{"compound": "SiH3Cl/Mo3Si(110) (Si-terminated)", "method": "rev-vdW-DF2", "remark": "this method missed its lab check on binding energies", "harmonic ΔG_ads at 200 °C, 10 Pa [eV]": -0.32, "harmonic ΔG_ads at 300 °C, 10 Pa [eV]": -0.06, "harmonic ΔG_ads at 400 °C, 10 Pa [eV]": 0.19}
{"compound": "reaction Rh(CH2CHCHCH2)Cp(g) + 2 HCHO(g) → Rh(s) + 9/2 C2H2(g) + 2 CO(g) + 3 H2(g)", "method": "ωB97M(2) with measured sublimation enthalpies", "remark": "the same calculation in ωB97M-V missed its lab check", "reaction enthalpy at 298 K [eV]": 8.59}
{"compound": "Si(111) with a monolayer of H (one on each outermost Si atom)", "system": "etch step (*Si)2Si(OH)2 + H2O(g) → (*Si)Si(OH)3 + *SiH (H2O breaking the Si-Si back bond; once the site has reacted with 1 H2O), 1.15 nm² cell", "method": "RPBE//r2SCAN+rVV10", "remark": "r2SCAN+rVV10 missed its lab check on barriers", "activation energy from the adsorbed state [eV]": 1.57, "TS energy relative to isolated reactants [eV]": 1.34, "back-reaction barrier [eV]": 1.53}
{"compound": "reaction Zn(C2H5)* + H* → Zn* + C2H6* on Ru(0001) precovered with 11.8 O per nm²", "system": "1.02 nm² cell", "method": "r2SCAN+rVV10//rev-vdW-DF2", "remark": "this method puts whole depositions too far uphill", "surface reaction energy ΔE, each adsorbate in its own cell [eV]": 0.40}
{"compound": "Pd5/Ta(110)", "system": "unreacted with the surface", "method": "PBEsol", "remark": "the same calculation in r2SCAN+rVV10 missed its lab check", "energy of the heaped or upright form less the flat-lying form [eV]": 2.48}
{"compound": "methylated a-SiO2 (SiOCH model) with 2.8 Si-CH3 and 1.4 OH per nm²", "system": "reaction O-H* + hexyne → O-(hexyne·H)* (hexyne = 3-hexyne), 1.45 nm² cell", "method": "r2SCAN+rVV10", "remark": "not checked against measurements; one patch of a glass that a learned potential made; the slab may have a lower form", "ΔE_rxn (separated reactants → adsorbed products) [eV]": -1.65}
{"compound": "aqueous etch step in which H2O, aided by the F⁻ ion, breaks the Si-O bond of the SiO2 model cluster Si(OSiH3)F2-OSiH3", "system": "3 further explicit waters, etchant at 1 mol/L, associative path", "method": "ωB97M-V/SMD//B3LYP-D4", "remark": "this method missed its lab check", "electronic part (gas phase) of the Gibbs activation barrier at 25 °C [kJ/mol]": -65.7, "continuum solvation component of the Gibbs free energy barrier at 25 °C [kJ/mol]": 34.1, "zero-point correction to the Gibbs free energy barrier at 25 °C [kJ/mol]": 11.0, "thermal enthalpy component of the free energy barrier at 25 °C [kJ/mol]": -2.8, "−TΔS‡ at 25 °C [kJ/mol]": 64.7}
{"compound": "amorphous-phase Al2O3", "system": "one Ar atom, at one cell's bottleneck, in a ring of 5 Al and 5 O atoms, centred 1.9 Å from the nearest atom of the undisturbed glass, closest contact Ar to Al 2.46 Å", "method": "r2SCAN+rVV10", "remark": "not checked against measurements; a learned potential made the glass; bonds of the glass change", "percolation barrier for permeation through the glass, measured from the free gas [eV]": 4.88, "bottleneck energy of the easiest diffusion path through the glass, relative to the most stable site [eV]": 3.79, "zero-point energy correction to the permeation barrier [eV]": 0.04}
{"compound": "CCCCC on Co/Si-terminated CoSi(100)", "method": "optB88-vdW//rev-vdW-DF2", "remark": "the same calculation in rev-vdW-DF2 missed its lab check", "formation energy referenced to gas-phase CH4 and H2 [eV]": 9.90}
{"compound": "gas-phase dissociative ionization e⁻ + La(tBu)Cl2 → LaCl2 + tBu⁺ + 2 e⁻", "method": "B2GP-PLYP-D3(BJ)//ωB97X-D3(BJ)", "remark": "not checked against measurements", "thermochemical reaction threshold ΔE(0 K) [eV]": 9.23}
{"compound": "chlorine-passivated germanium (001) surface with 2×1 periodicity", "system": "reaction P(SiH3)3(g) + Cl* → P(SiH3)2* + SiH3Cl(g) (exchange with a surface group; the two bonds swap partners) at a surface Ge atom, 2.56 nm² cell", "method": "r2SCAN+rVV10", "zero-point vibrational energy (ZPVE) correction to the barrier height, measured from the adsorbed state [eV]": 0.03, "ΔE_ZPE of the TS with respect to the separated reactants [eV]": 0.07, "ΔZPE_ads before reaction [eV]": 0.04, "zero-point vibrational energy (ZPVE) correction to the reaction energy between separated reactants and separated products [eV]": 0.05}
{"compound": "CH3NHCH2CH2* dissociation to CH3NHCH2CH* + H* at the (111) surface of nickel", "method": "harmonic transition-state theory on rev-vdW-DF2", "remark": "this method missed its lab check on barriers", "log10 of the rate constant of the forward reaction in s⁻¹ at 200 °C": 9.4, "log10 of the rate constant of the forward reaction in s⁻¹ at 300 °C": 10.0, "log10 of the rate constant of the forward reaction in s⁻¹ at 400 °C": 10.5, "log10(k_rev/s⁻¹) at 300 °C, per site at unit coverages": 7.6}